DFT results

formula & symmetry & case & functional & remark & shortest P–C interatomic distance [Å] & P–C stretching force constant for the nearest C atom [eV/Å²] & shortest P–Si distance around P (×2) [Å] & P–Si bond-stretching force constant (2 nearest Si neighbours) [eV/Å²] & distance between P and its 3rd closest Si neighbor [Å] & P–Si stretching force constant for the 3rd nearest Si atom [eV/Å²] \\
\hline
3C-SiC & F-43m & interstitial P, charge +1 & DFT (PBEsol) & from a small supercell, whose images affect the defect strongly & 1.82 & 8.5 & 2.14 & 14.8 & 2.26 & 7.1 \\